Computed values

Po2Bi2S, 2D slab, two layers, parallel, Po over Bi by rev-vdW-DF2 -> electron affinity (EA) 4.6 eV
LaFI2, 2D slab, two layers, turned 180°, I over F by HSE12 -> electron affinity (EA) 3.3 eV
Mg2Ga2S5, sheet, two layers, turned 180°, S over S by DFT (LDA) -> electron affinity (EA) 4.5 eV
chromium sulfide chloride, 2D slab by hybrid DFT (HSE06) (remark: doubtful) -> electron affinity (EA) 4.6 eV